- tetragonal AlHfNbO6(100) slab (P42nm, #102), 7.0 Å thin film: GW (G₀W₀@r2SCAN) computed direct gap E_g,dir 5.288 eV
- orthorhombic GaAlBAs3(100) slab (Imm2, #44), 7.5 Å thin film: HISS computed direct gap E_g,dir 1.701 eV
- triclinic CsGeTaS5(100) slab (P-1, #2), 13.2 Å thin film: GGA-PBEsol computed direct gap E_g,dir 1.209 eV
- tetragonal FrNa2SbS4(100) slab (I-42m, #121), 11.0 Å thin film: HSE06 computed direct gap E_g,dir 3.345 eV
- Ba2Cu2O3 (C2/m), (100) surface, 12.9 Å film: HSE06 computed direct gap E_g,dir 3.469 eV
- monoclinic ZrSn2S2Se4 (C2/m, #12), nanosheet, 1 ML: mTASK computed direct gap E_g,dir 1.700 eV
- orthorhombic In2BiTe(001) slab (Cmcm, #63), 12.3 Å thin film: HSE06 computed direct gap E_g,dir 0.343 eV
- orthorhombic ZrSnS2Se2 (Pmn21, #31), nanosheet, layer count 2: HSE06+D3(BJ) computed direct gap E_g,dir 1.479 eV